With RPBE, we obtain for Ru at the bcc Mo Σ17 (530)[001] symmetric tilt grain boundary (one impurity atom per 0.87 nm²) (remark: only its sign in r2SCAN was checked against measurements) a change in ideal work of separation per segregant atom, Rice-Wang thermodynamic model, segregant remaining at its as-fractured site (negative if embrittling) of 0.11 eV.